{"compound": "triclinic Na4SnGeBr2Cl6", "space_group": "P1", "method": "r2SCAN+rVV10", "mass per unit volume [g cm⁻³]": 3.01, "E_hull (compound itself excluded from the hull) [meV per atom]": 51, "cohesive energy E_c [eV per atom]": 3.20}
{"compound": "KTlF2", "space_group": "P4/nmm", "method": "rev-vdW-DF2", "mass per unit volume [g cm⁻³]": 5.68, "E_hull (compound itself excluded from the hull) [meV per atom]": 15}
{"compound": "Bi3Po4", "space_group": "R-3m", "method": "r2SCAN+rVV10", "mass per unit volume [g cm⁻³]": 9.53, "E_hull (compound itself excluded from the hull) [meV per atom]": 51, "cohesive energy E_c [eV per atom]": 2.59, "electronic DOS g(E_F) [per eV per atom]": 0.49}
{"compound": "NaCoGeO4", "space_group": "P21/m", "method": "r²SCAN", "mass per unit volume [g cm⁻³]": 4.69, "E_hull (compound itself excluded from the hull) [meV per atom]": -4, "cohesive energy E_c [eV per atom]": 4.73}